Crystal & Symmetry & Case & Functional & Remark & Isotropic ²⁹Si hyperfine parameter A$_{iso}$ [MHz] & ²⁹Si anisotropic HFCC A$_{aniso}$ (A∥ = A$_{iso}$ + 2A_aniso) [MHz] \\
\hline
diamond cubic Si & - & Fe on a lattice site, charge +1, spin 3/2, about Cs symmetry, nucleus: Si with 3 Si at 2.35 Å and 1 Fe at 2.43 Å, 2.43 Å from the atom with the most spin & HSE06 hybrid DFT & not fully relaxed; may be spin-contaminated; not a gapped ground state in this method; sensitive to the k-mesh; rough, as it's sensitive to the k-mesh; the isotropic part lacks core polarization & 43.6 & 10.2 \\
4H-SiC & P6$_3$mc, #186 & vacancy–F defect pair (V$_{\mathrm{Si}}$–F$_{\mathrm{i}}$), 4H polytype, charge -1, spin 1, on the hexagonal site of Si, about Cs symmetry, nucleus: Si with 4 C at 1.82 to 1.90 Å, 1.82 Å from the atom with the most spin & r2SCAN on HSE06 geometries & the isotropic part lacks core polarization & 11.5 & 0.28 \\
β-Si$_3$N$_4$ & P6$_3$/m, #176 & Sb at the N position, charge -3, spin 1/2, on the N site with 3 Si at a mean 1.74 Å, about C1 symmetry, nucleus: Si with 4 N at 1.71 to 1.82 Å, 2.69 Å from the atom with the most spin & DD-PBE0 on HSE06 geometries & this charge is never the stable one; the isotropic part lacks core polarization & -7.48 & -4.44 \\